{"formula": "Ta4WMo", "sg": "P4/mmm", "xc": "r²SCAN", "states at Fermi level with spin-orbit coupling [per eV per atom]": 0.90}